Calculated properties

(101) surface of α-cristobalite SiO2 with a single-silanol density of 4.9 nm⁻², Al atom (in AlCl; bonded to Cl, and to 2 O and Si of the surface) of reacted AlCl (turned into AlClHO (with OH from the slab, on O and Si)), coverage 0.61 per nm² / HSE06 ΔSCF on r²SCAN+rVV10 geometries (remark: its lab check passed, but had no case like this; its calibration, in a metal, may not carry over; other products may be lower) / Al 2p3/2 binding energy (referenced to the vacuum level of the adsorbate-free surface, calibrated to one measured line) 80.17 eV
F/AlN(0001) at θ = 0.75 F per surface Al, surface Al atom (bonded to 3 N and F; 1.8 Å below the adsorbate-free surface's top heavy atom; Al-N 1.86 to 1.92 Å, Al-F 1.92 Å; one of 2 alike) beside reacted HCl (split into Cl (on Al) and H (on F)), coverage 1.00 per nm² / PBEsol ΔSCF on r²SCAN+rVV10 geometries (remark: its lab check passed, but had no case like this; the slab has an unscreened polarization field; the slab's own field lowers the top's lines by roughly 0.55 eV against the substrate's; its calibration, in a metal, may not carry over; other products may be lower) / Al 2p3/2 binding energy (referenced to the vacuum level of the adsorbate-free surface, calibrated to one measured line) 80.74 eV
bare α-Al2O3(0001), surface Al atom (bonded to 5 O; 0.6 Å below the adsorbate-free surface's top heavy atom) beside reacted ZnMe2 (split into CH3Zn (on O) and CH3 (on Al)), coverage 0.73 per nm² / HSE06 ΔSCF on r²SCAN+rVV10 geometries (remark: its lab check passed, but had no case like this; its calibration, in a metal, may not carry over; other products may be lower) / Al 2p3/2 binding energy (referenced to the vacuum level of the adsorbate-free surface, calibrated to one measured line) 78.42 eV
pristine Cu(111), Al atom (bonded to 3 Cl, and to 3 Cu of the surface) of intact adsorbed AlCl3, coverage 1.14 per nm² / PBEsol ΔSCF on r²SCAN+rVV10 geometries (remark: its lab check passed, but had no case like this; its calibration, in a metal, may not carry over) / Al 2p3/2 core-level binding energy relative to E_F (calibrated against one experimental peak) 73.77 eV
bare NiAl(110), surface Al atom (bonded to 6 Ni and 4 Al, and to N of the adsorbate; 0.1 Å above the adsorbate-free surface's top heavy atom; one of 2 alike) beside intact adsorbed NH, coverage 1.08 per nm² / PBEsol ΔSCF on r²SCAN+rVV10 geometries (remark: its lab check passed, but had no case like this; its calibration, in a metal, may not carry over) / Al 2p3/2 core-level binding energy relative to E_F (calibrated against one experimental peak) 72.62 eV
clean RuAl(110) surface, surface Al atom (bonded to 6 Ru and 4 Al, and to W of the adsorbate; 0.1 Å below the adsorbate-free surface's top heavy atom; one of 2 alike) beside reacted WCl5 (split into Cl3W (on Al and Ru) and 2 × Cl (on Al and Ru)), coverage 1.00 per nm² / r²SCAN ΔSCF on r²SCAN+rVV10 geometries (remark: its lab check passed, but had no case like this; its calibration, in a metal, may not carry over; other products may be lower) / Al 2p3/2 core-level binding energy relative to E_F (calibrated against one experimental peak) 71.91 eV
Mo(110)-(2×1) with 0.5 ML of O in threefold hollow sites, Al atom (bonded to 2 C and Cl, and to O of the surface) of intact adsorbed AlMe2Cl, coverage 0.89 per nm² / r²SCAN ΔSCF on r²SCAN+rVV10 geometries (remark: its lab check passed, but had no case like this; its calibration, in a metal, may not carry over; at best metastable, as a reacted form is lower) / Al 2p3/2 core-level binding energy relative to E_F (calibrated against one experimental peak) 73.42 eV
pristine Rh(111), Al atom (in C4H10AlO; bonded to O and C, and to 2 Rh of the surface) of reacted AlMe2(OiPr) (split into C4H10AlO (on Rh) and CH3 (on Rh)), coverage 1.01 per nm² / RPBE ΔSCF on r²SCAN+rVV10 geometries (remark: its lab check passed, but had no case like this; its calibration, in a metal, may not carry over; other products may be lower) / Al 2p3/2 core-level binding energy relative to E_F (calibrated against one experimental peak) 72.40 eV